First-principles data

crystal, space group, case, theory, remark, result
TiMnAu6, C2/m, -, BEEF-vdW, -, volume per atom 17.8 Å³ per atom
C2H3P, Cmc21, at 1.5 GPa, HSE06+D3, -, a 6.007 Å; cell parameter along the b axis 5.304 Å; lattice parameter c 9.016 Å; mass density 1.342 g/cm3; nearest-neighbor distance averaged over all atoms 1.225 Å; min. P–1NN distance 1.537 Å
Cs2TeCl2Br4, I4/mmm, -, HSE06, -, volume per atom 37.7 Å³ per atom
VO, "P-62m, hexagonal", fixed TiO cell, r²SCAN+SOC, doubtful, max. abs. orbital moment on a single atom 0.047 μ_B
Mg3Hg2S4Te, "Imm2, orthorhombic", -, PET-OMat-S (machine-learned potential), -, formation energy per atom -0.82 eV per atom
Mg3Al2Se6, "R3, rhombohedral", -, PBEsol, -, volume per atom 26.1 Å³ per atom
Ti4NiGaN2, P-6m2, -, mTASK, -, N(E) within ~0.2 eV of E_F 0.592 states/eV per atom
Li6PO5Cl, "F-43m, cubic", -, HSE06+BSE, -, ground-state direct-exciton binding energy 1.035 eV; photon energy of the first optically allowed exciton resonance 6.289 eV; optical absorption threshold at 10 per micron 6.073 eV; R(589 nm) 7.238 %; RI at 589 nm 1.736
FeTl5Cd, "Ama2, orthorhombic", -, SevenNet-l3i5 (machine-learned potential), doubtful: it relaxed to a cell whose proportions differ from the given one's by over 8%; without LO-TO splitting, top zone-centre optical mode 161 cm-1
Cu2YMnSe4, I-42m, -, MACE-MPA-0 (machine-learned potential), -, G_H 3.67 GPa; Young's modulus (Voigt–Reuss–Hill average) 10.75 GPa; stiffness matrix element C11 55.33 GPa; stiffness matrix element C12 48.39 GPa; stiffness matrix element C13 48.55 GPa; stiffness matrix element C33 64.69 GPa
WSSe, "P3m1, trigonal", "P3m1 configuration, 13% heteroatomic pairs", RPA@r²SCAN, -, formation energy per atom -0.79 eV per atom
MoSn2S2Se4, P3m1, at 4.5 GPa, r²SCAN+rVV10, -, relative volume variation -9.072 %